Calculated properties

Ge2PBr, nanosheet
functional: r²SCAN
remark: doubtful: the k-points may have missed a band edge, or a crossing of bands
mean electron effective mass: 0.22 m_e

MgCdZn2Si2O8 (space group C2), under biaxial strain of -1.5% in the (010) plane
functional: GGA-PBEsol
mean electron effective mass: 0.34 m_e

B6N5P (space group R3), under biaxial strain of -2.4% in the (0001) plane
functional: GGA-PBE
mean electron effective mass: 0.41 m_e

Al3InN4 (space group I4/mmm), +2.4% uniaxial deformation along [001], cell otherwise fixed
functional: GGA-PBEsol
remark: doubtful: differences from other cells or methods may come from unequal k-meshes, smearings or other settings
mean electron effective mass: 0.33 m_e

LaSnAlTiO6 (space group F-43m), -3.6% uniaxial deformation along [001], cell otherwise fixed
functional: GGA-PBEsol
mean electron effective mass: 1.25 m_e

La2ScAlO6 (space group P4/mmm), at 4 GPa
functional: GGA-PBE
mean electron effective mass: 0.63 m_e

cubic CeO2
functional: GGA-PBE
remark: doubtful
mean electron effective mass: 3.22 m_e

MgScYO4 (space group Aem2), at 6 GPa
functional: r²SCAN
mean electron effective mass: 1.16 m_e

Cd6ZnS7 (space group I-4m2), under biaxial strain of -2% in the (110) plane
functional: DFT-LDA
mean electron effective mass: 0.12 m_e

cubic perovskite CsCdF3 (space group Pm-3m), -1.6% biaxial strain in the (001) plane
functional: PW91
mean electron effective mass: 0.41 m_e

BaCaSn2O6 (space group Amm2)
functional: r²SCAN
mean electron effective mass: 0.22 m_e

InAl3O6 (space group Cm)
functional: vdW-DF
mean electron effective mass: 0.36 m_e

PbBi2HfO6 (space group R32), at 6 GPa
functional: GGA-PBE
mean electron effective mass: 2.39 m_e

CsSbP2O8 (space group P-3), -0.8% strain applied along the [0001] axis
functional: GGA-PBEsol
mean electron effective mass: 1.04 m_e

ZnSiN2 (space group R3m)
functional: GGA-PBEsol
mean electron effective mass: 0.20 m_e

InGa2Al2N5 (space group R3m)
functional: r²SCAN
mean electron effective mass: 0.21 m_e

CsRbO (space group F-43m), ε_biax = -1.5% in the (001) plane, all other strains zero
functional: GGA-PBEsol
mean electron effective mass: 0.33 m_e

LaOH (space group Fddd), at 6 GPa
functional: GGA-PBE
mean electron effective mass: 0.55 m_e

low cristobalite (SiO2), +1.2% strain applied along the [100] axis
functional: r²SCAN
mean electron effective mass: 0.54 m_e
expt.: SiO2 (amorphous): electron mass 0.5 m_e (film, tunnelling effective mass, thermally grown thin oxide, Fowler-Nordheim tunnelling)

YTaBr7Cl (space group P1), under biaxial strain of -2.4% in the (100) plane
functional: optB88-vdW
remark: doubtful
mean electron effective mass: 1.95 m_e

Al2AsSb (space group P-4m2)
functional: DFT-LDA
mean electron effective mass: 0.09 m_e

Si2N2O (space group Cmc21), under biaxial strain of +2% in the (100) plane
functional: GGA-PBEsol
mean electron effective mass: 0.45 m_e

TiSiO4 (space group I41md), under biaxial strain of -1.5% in the (100) plane
functional: GGA-PBEsol
mean electron effective mass: 1.79 m_e

Sc5InN6 (space group C2/m)
functional: GGA-PBEsol
remark: doubtful: the k-points may have missed a band edge, or a crossing of bands
mean electron effective mass: 0.34 m_e

Zn2ZrTiO6 (space group C2/m), under biaxial strain of +2% in the (001) plane
functional: GGA-PBE
mean electron effective mass: 1.26 m_e

Ca2InTaO6 (space group I4/m), in the Sr2InTaO6 lattice
functional: r²SCAN
mean electron effective mass: 0.59 m_e

InPNi2O6 (space group R3)
functional: GGA-PBEsol
remark: doubtful
mean electron effective mass: 0.34 m_e

delafossite CuTaN2 (space group R-3m)
functional: GGA-PBE
remark: doubtful
mean electron effective mass: 0.33 m_e

zinc-blende CdS (space group F-43m)
functional: DFT-LDA
mean electron effective mass: 0.10 m_e
expt.: CdS (phase not stated): electron mass 0.21 m_e (averaged effective mass)

InGaSe2, nanosheet, in the InGaS2 lattice
functional: GGA-PBEsol
remark: doubtful
mean electron effective mass: 0.47 m_e

HfSSe, sheet, +0.8% uniaxial strain along a shortest lattice vector
functional: r²SCAN
remark: doubtful
mean electron effective mass: 0.39 m_e

Sn3S5Se (space group P3m1)
functional: DFT-LDA
mean electron effective mass: 0.34 m_e